r2SCAN+rVV10 predicts that LuBa$_2$HO$_3$ (No. 129) has a magnetic moment of 0.00 μ_B/atom.

r2SCAN+rVV10 predicts that SnCdAs$_2$ (No. 55) has a Wulff-averaged surface energy of 0.51 J/m², a fractional area of the dominant set of symmetry-equivalent faces on the Wulff polyhedron of 39 %, a flatness of the minimum-surface-energy crystal shape of 1.72, a degree of elongation of the equilibrium particle shape of 1.02, a sphericity Ψ of the equilibrium particle shape of 0.88 and an energy of formation of a 5 nm nanocrystal of 0.000 eV per atom.

r2SCAN gives Lu2Tc3In (P63/mmc) an elastic shear modulus of 48 GPa and a Young's modulus of 131 GPa.

r2SCAN gives V5Ge3 (I4/mcm) (face: (0 0 1)) a {001} Wulff area fraction of 3 %.

r2SCAN gives ZrPbO$_3$ (No. 148) a mass per unit volume of 6.59 g/cm^3, a ΔE vs. competing phases of 71 meV/atom and an energy of cohesion of 6.08 eV per atom. In experiments on ZrPbO3 (Pbam), the density is 8.3 g/cm³.

r2SCAN predicts that ZrNi4P2 (P42/mnm) has an elastic shear modulus of 90 GPa and a Young's modulus of 236 GPa.

r2SCAN gives the (11-1) surface of TaWB2 (P21/m) a work function of 4.76 eV.

HSE06 gives Mg4InAsTe4 (Cmc21) (carriers: holes) a smallest principal hole effective mass (HSE06) of 0.85 m₀, a maximum effective mass of holes over all directions with the HSE06 hybrid functional of 1.18 m₀, an assured HSE06 hole DOS effective mass of 1.40 m₀, a hole Fermi surface complexity factor (HSE06) of 1.6, an assured HSE06 complexity factor for holes of 1.6 and a minimum vertical separation between the two highest valence bands near the VBM (HSE06) of 0.00 eV.

r2SCAN+D4 gives W$_7$TiSe$_8$S$_8$ (No. 156) a ΔE$_f$ of -0.79 eV per atom.

HSEsol predicts that PaYO$_4$ (No. 12) has a calculated direct band gap of 4.55 eV, a mass per unit volume of 8.49 g/cm^3 and a ΔE vs. competing phases of 15 meV/atom.

r2SCAN+rVV10 predicts that the (110) surface of Cs2PdBi2 (Cmce) (remark: perhaps lowered by a distortion) has a surface energy of 0.32 J/m².

r2SCAN gives Ti5TaPd8 (P4/mmm) a mass per unit volume of 9.70 g/cm^3, a ΔE vs. competing phases of 27 meV/atom, an energy of cohesion of 5.14 eV per atom and a N(E$_F$) of 0.83 per eV per atom.